With PBEsol on rescaled r2SCAN geometries, we obtain for C migration by the interstitial mechanism in HfN in Fm-3m (at rest C takes a site of N and pushes that atom out) (remark: not checked against measurements; reaching this path from the most stable site may cost more) a migration barrier for 3D diffusion without ZPE correction of 2.39 eV and a ZPE-corrected 3D migration barrier (ZPE from r2SCAN) of 2.37 eV. Calculations on diffusion of interstitial O in MoP in P6̄m2 with RPBE on rescaled r2SCAN geometries (remark: not checked against measurements) yield a migration barrier for 3D diffusion without ZPE correction of 2.12 eV and a ZPE-corrected 3D migration barrier (ZPE from r2SCAN) of 2.10 eV. With RPBE on rescaled r2SCAN geometries, we obtain for diffusion of interstitial H in WSi₂ in I4/mmm (remark: not checked against measurements) a migration barrier for 3D diffusion without ZPE correction of 0.71 eV and a ZPE-corrected 3D migration barrier (ZPE from r2SCAN) of 0.67 eV. With RPBE on rescaled r2SCAN geometries, we obtain for diffusion of interstitial N in Os in P6₃/mmc (remark: the same calculation in r2SCAN missed its lab check on diffusivities; reaching this path from the most stable site may cost more) a migration barrier for 3D diffusion without ZPE correction of 1.58 eV and a ZPE-corrected 3D migration barrier (ZPE from r2SCAN) of 1.53 eV. Calculations on diffusion of interstitial C in NiSi₂ in Fm3̄m with r2SCAN+rVV10 on rescaled r2SCAN geometries (remark: not checked against measurements) yield a migration barrier for 3D diffusion without ZPE correction of 0.54 eV and a ZPE-corrected 3D migration barrier (ZPE from r2SCAN) of 0.52 eV. With PBEsol on rescaled r2SCAN geometries, we obtain for diffusion of interstitial P in CoSi in P2₁3 (at rest P takes a site of Si and pushes that atom out) (remark: not checked against measurements; the barrier for three-dimensional diffusion is at rougher settings; one hop wasn't confirmed by a DFT saddle, so a barrier may be higher; reaching this path from the most stable site may cost more) a migration barrier for 3D diffusion without ZPE correction of 0.80 eV and a ZPE-corrected 3D migration barrier (ZPE from r2SCAN) of 0.79 eV. With r2SCAN+rVV10 on rescaled r2SCAN geometries, we obtain for diffusion of interstitial P in Mo₃Si in Pm3̄n (remark: not checked against measurements) a migration barrier for 3D diffusion without ZPE correction of 0.15 eV and a ZPE-corrected 3D migration barrier (ZPE from r2SCAN) of 0.12 eV.